Calculated properties

| compound | functional | remark | result | experimental value |
|---|---|---|---|---|
| In$_{0.125}$Al$_{0.3125}$Ga$_{0.5625}$N/AlGaN (12.5% Al) heterojunction, pseudomorphic on GaN(0001) | HSE06 + spin-orbit coupling | - | conduction band offset (second layer relative to the first layer) 0.139 eV; calculated E$_{g}$(first layer) 3.24 eV; calculated E$_{g}$(second layer) 3.47 eV | - |
| InGaSb (18.75% In)/In$_{0.125}$Al$_{0.25}$Ga$_{0.625}$As$_{0.25}$Sb$_{0.75}$ heterojunction, pseudomorphic on InAs(001) | HSE06 + spin-orbit coupling | - | conduction band offset (second layer relative to the first layer) -0.00975 eV; valence band offset (first layer relative to the second layer) 0.280 eV; calculated E$_{g}$(first layer) 0.439 eV; calculated E$_{g}$(second layer) 0.709 eV | - |
| Ge/In$_{0.1875}$Al$_{0.0625}$Ga$_{0.75}$As heterojunction, pseudomorphic on Ge(110) | HSE06 + spin-orbit coupling | this method failed a lab check: barrier for electrons | conduction band offset (second layer relative to the first layer) -0.0849 eV | - |
| In$_{0.5}$Ga$_{0.5}$As$_{0.5}$Sb$_{0.5}$/In$_{0.3125}$Al$_{0.5}$Ga$_{0.1875}$As heterojunction, pseudomorphic on InP(001) | HSE06 + spin-orbit coupling | - | conduction band offset (second layer relative to the first layer) 0.237 eV; valence band offset (first layer relative to the second layer) 0.752 eV; calculated E$_{g}$(first layer) 0.409 eV; calculated E$_{g}$(second layer) 1.40 eV | - |
| In$_{0.3125}$Ga$_{0.6875}$As$_{0.875}$Sb$_{0.125}$/AlGaAs (12.5% Al) heterojunction, pseudomorphic on GaAs(001) | HSE06 + spin-orbit coupling | - | conduction band offset (second layer relative to the first layer) 0.340 eV; valence band offset (first layer relative to the second layer) 0.415 eV; calculated E$_{g}$(first layer) 0.684 eV; calculated E$_{g}$(second layer) 1.44 eV | - |
| β-(Al$_{0.75}$In$_{0.25}$)$_{2}$O$_{3}$/β-Al$_{0.5}$In$_{0.5}$GaO$_{3}$ heterojunction, pseudomorphic on β-Al$_{0.75}$In$_{0.25}$GaO$_{3}$(−201) | a dielectric-dependent hybrid + spin-orbit coupling | - | conduction band offset (second layer relative to the first layer) -0.877 eV; calculated E$_{g}$(first layer) 6.11 eV; calculated E$_{g}$(second layer) 4.78 eV | - |
| In$_{0.75}$Al$_{0.125}$Ga$_{0.125}$As/InAlAs (75% In) heterojunction, pseudomorphic on In$_{0.625}$Al$_{0.375}$As(001) | HSE06 + spin-orbit coupling | - | conduction band offset (second layer relative to the first layer) 0.165 eV; valence band offset (first layer relative to the second layer) 0.0637 eV; calculated E$_{g}$(first layer) 0.637 eV; calculated E$_{g}$(second layer) 0.866 eV | - |
| AlAs/In0.25Al0.125Ga0.625P on GaAs(001) | HSE06 + spin-orbit coupling | - | conduction band offset (second layer relative to the first layer) 0.0788 eV; valence band offset (first layer relative to the second layer) -0.0978 eV; calculated E$_{g}$(first layer) 1.97 eV; calculated E$_{g}$(second layer) 1.95 eV | - |
| AlGaAs (62.5% Al)/InAlP (43.75% In) heterojunction, pseudomorphic on GaAs(001) | HSE06 + spin-orbit coupling | - | conduction band offset (second layer relative to the first layer) -0.257 eV; valence band offset (first layer relative to the second layer) 0.479 eV; calculated E$_{g}$(first layer) 1.95 eV; calculated E$_{g}$(second layer) 2.18 eV | - |
| InGaP (50% In)/GaAs heterojunction, pseudomorphic on GaAs(001) | HSE06 + spin-orbit coupling | - | conduction band offset (second layer relative to the first layer) -0.174 eV; valence band offset (first layer relative to the second layer) -0.439 eV; calculated E$_{g}$(first layer) 1.92 eV; calculated E$_{g}$(second layer) 1.30 eV | the interface of GaAs with Ga0.5In0.5P: conduction band offset 0.03 eV (Ga0.5In0.5P's edge is the higher, lattice-matched); the interface of In0.5Ga0.5P with GaAs: valence band offset 0.24 eV (in size, capacitance profiling) |
| SrZrO$_{3}$/PbSnO$_{3}$ heterojunction, pseudomorphic on KNbO$_{3}$(001) | a dielectric-dependent hybrid + spin-orbit coupling | this method failed a lab check: barrier for electrons | conduction band offset (second layer relative to the first layer) -1.78 eV | - |
| ZnMgSe (81.25% Zn)/Zn$_{0.4375}$Cd$_{0.5625}$S$_{0.4375}$Se$_{0.5625}$ heterojunction, pseudomorphic on InP(001) | HSE06 + spin-orbit coupling | - | conduction band offset (second layer relative to the first layer) -0.471 eV; valence band offset (first layer relative to the second layer) 0.122 eV; calculated E$_{g}$(first layer) 2.27 eV; calculated E$_{g}$(second layer) 1.92 eV | - |
| InGaSb (50% In)/In$_{0.6875}$Al$_{0.3125}$As$_{0.5}$Sb$_{0.5}$ heterojunction, pseudomorphic on GaSb(001) | HSE06 + spin-orbit coupling | - | conduction band offset (second layer relative to the first layer) -0.138 eV; valence band offset (first layer relative to the second layer) 0.484 eV; calculated E$_{g}$(first layer) 0.328 eV; calculated E$_{g}$(second layer) 0.674 eV | - |
| InGaP (31.25% In)/In$_{0.3125}$Al$_{0.6875}$As$_{0.5}$P$_{0.5}$ heterojunction, pseudomorphic on GaAs(001) | HSE06 + spin-orbit coupling | - | conduction band offset (second layer relative to the first layer) -0.0754 eV; valence band offset (first layer relative to the second layer) 0.0979 eV; calculated E$_{g}$(first layer) 1.96 eV; calculated E$_{g}$(second layer) 1.98 eV | - |
| Cd$_{0.5625}$Mg$_{0.4375}$Se$_{0.0625}$Te$_{0.9375}$/CdTe heterojunction, pseudomorphic on CdTe(001) | HSE06 + spin-orbit coupling | - | conduction band offset (second layer relative to the first layer) -0.334 eV; valence band offset (first layer relative to the second layer) -0.271 eV; calculated E$_{g}$(first layer) 1.87 eV; calculated E$_{g}$(second layer) 1.27 eV | - |
| Si0.0625Ge0.9375/Si0.875Sn0.125 on Si(001) | HSE06 + spin-orbit coupling | - | conduction band offset (second layer relative to the first layer) -0.390 eV; valence band offset (first layer relative to the second layer) 0.491 eV; calculated E$_{g}$(first layer) 0.498 eV; calculated E$_{g}$(second layer) 0.600 eV | - |
| In$_{0.25}$Al$_{0.5625}$Ga$_{0.1875}$As/AlGaAs (62.5% Al) heterojunction, pseudomorphic on GaAs(001) | HSE06 + spin-orbit coupling | - | conduction band offset (second layer relative to the first layer) 0.0395 eV; valence band offset (first layer relative to the second layer) 0.137 eV; calculated E$_{g}$(first layer) 1.78 eV; calculated E$_{g}$(second layer) 1.95 eV | - |
| In$_{0.0625}$Al$_{0.0625}$Ga$_{0.875}$Sb/GaAsSb (93.75% Sb) heterojunction, pseudomorphic on InAs(001) | HSE06 + spin-orbit coupling | - | conduction band offset (second layer relative to the first layer) -0.0906 eV; valence band offset (first layer relative to the second layer) 0.0369 eV; calculated E$_{g}$(first layer) 0.601 eV; calculated E$_{g}$(second layer) 0.548 eV | - |
| AlGaAs (81.25% Al)/GaAsSb (31.25% Sb) heterojunction, pseudomorphic on GaAs(001) | HSE06 + spin-orbit coupling | - | conduction band offset (second layer relative to the first layer) -0.105 eV; valence band offset (first layer relative to the second layer) -0.954 eV; calculated E$_{g}$(first layer) 1.97 eV; calculated E$_{g}$(second layer) 0.909 eV | - |
| In0.1875Al0.25Ga0.5625N/Al0.3125Ga0.6875N on GaN(0001) | HSE06 + spin-orbit coupling | - | conduction band offset (second layer relative to the first layer) 0.589 eV; calculated E$_{g}$(first layer) 3.03 eV; calculated E$_{g}$(second layer) 3.80 eV | - |
| SiGe (68.75% Ge)/Si heterojunction, pseudomorphic on Si(001) | HSE06 + spin-orbit coupling | - | conduction band offset (second layer relative to the first layer) -0.244 eV; valence band offset (first layer relative to the second layer) 0.717 eV; calculated E$_{g}$(first layer) 0.651 eV; calculated E$_{g}$(second layer) 1.12 eV | - |
| Al0.875Ga0.125P0.6875Sb0.3125/AlP0.9375Sb0.0625 on AlAs0.4375P0.5625(001) | HSE06 + spin-orbit coupling | - | conduction band offset (second layer relative to the first layer) -0.158 eV; valence band offset (first layer relative to the second layer) 0.774 eV; calculated E$_{g}$(first layer) 1.21 eV; calculated E$_{g}$(second layer) 1.83 eV | - |
| GaAs/InGaP (25% In) heterojunction, pseudomorphic on GaAs$_{0.8}$P$_{0.2}$(001) | HSE06 + spin-orbit coupling | - | conduction band offset (second layer relative to the first layer) 0.229 eV; valence band offset (first layer relative to the second layer) 0.454 eV; calculated E$_{g}$(first layer) 1.35 eV; calculated E$_{g}$(second layer) 2.03 eV | - |
| SrTiO$_{3}$/KNbO$_{3}$ heterojunction, pseudomorphic on KNbO$_{3}$(001) | a dielectric-dependent hybrid + spin-orbit coupling | this method failed a lab check: barrier for electrons | conduction band offset (second layer relative to the first layer) -0.635 eV | - |
| LaSc0.75In0.25O3/BaSn0.25Ti0.75O3 on NdScO3(001) | a dielectric-dependent hybrid + spin-orbit coupling | this method failed a lab check: barrier for electrons | conduction band offset (second layer relative to the first layer) -2.90 eV | - |
| Al0.5Ga0.5As/GaAs on GaAs(110) | HSE06 + spin-orbit coupling | - | conduction band offset (second layer relative to the first layer) -0.353 eV; valence band offset (first layer relative to the second layer) -0.285 eV; calculated E$_{g}$(first layer) 1.94 eV; calculated E$_{g}$(second layer) 1.30 eV | the interface of GaAs with Ga0.5Al0.5As: valence band offset 210 meV, or 0.21 eV (in size, deduced from two-dimensional hole gas at modulation-doped heterojunction) |
| InGaAs (31.25% In)/InAsP (37.5% P) heterojunction, pseudomorphic on InP(110) | HSE06 + spin-orbit coupling | - | conduction band offset (second layer relative to the first layer) 0.120 eV; valence band offset (first layer relative to the second layer) 0.0691 eV; calculated E$_{g}$(first layer) 0.537 eV; calculated E$_{g}$(second layer) 0.726 eV | - |
| Hg0.6875Cd0.3125Se/Hg0.5625Mg0.4375Se on ZnTe(001) | HSE06 + spin-orbit coupling | - | conduction band offset (second layer relative to the first layer) 0.615 eV; valence band offset (first layer relative to the second layer) 0.357 eV; calculated E$_{g}$(first layer) 0.178 eV; calculated E$_{g}$(second layer) 1.15 eV | - |
| In$_{0.25}$Al$_{0.1875}$Ga$_{0.5625}$As/Al$_{0.5}$Ga$_{0.5}$As$_{0.75}$Sb$_{0.25}$ heterojunction, pseudomorphic on GaAs(001) | HSE06 + spin-orbit coupling | - | conduction band offset (second layer relative to the first layer) 0.335 eV; valence band offset (first layer relative to the second layer) -0.156 eV; calculated E$_{g}$(first layer) 1.26 eV; calculated E$_{g}$(second layer) 1.44 eV | - |
| AlPSb (75% Sb)/InGaSb (25% In) heterojunction, pseudomorphic on GaSb(110) | HSE06 + spin-orbit coupling | - | conduction band offset (second layer relative to the first layer) -0.249 eV; valence band offset (first layer relative to the second layer) -0.635 eV; calculated E$_{g}$(first layer) 1.31 eV; calculated E$_{g}$(second layer) 0.428 eV | - |
| ZnCdSe (43.75% Zn)/Zn$_{0.375}$Cd$_{0.0625}$Mg$_{0.5625}$S$_{0.625}$Se$_{0.375}$ heterojunction, pseudomorphic on InP(001) | HSE06 + spin-orbit coupling | - | conduction band offset (second layer relative to the first layer) 0.791 eV; valence band offset (first layer relative to the second layer) 0.609 eV; calculated E$_{g}$(first layer) 1.68 eV; calculated E$_{g}$(second layer) 3.08 eV | - |
| InAs/HgCdSe (37.5% Hg) heterojunction, pseudomorphic on InAs(110) | HSE06 + spin-orbit coupling | this method failed a lab check: barrier for electrons | conduction band offset (second layer relative to the first layer) -0.0472 eV | - |